Crystal  Space group  Theory  Remark  Energy of mixing ΔE$_{mix}$ (reference states: Cu$_2$HPS$_4$ and Li$_2$HPS$_4$, both in space group P1) [meV per atom]
CuHLiPS$_4$  #1  SG4  doubtful: the cell and its end members may not have kept one structure  -0.130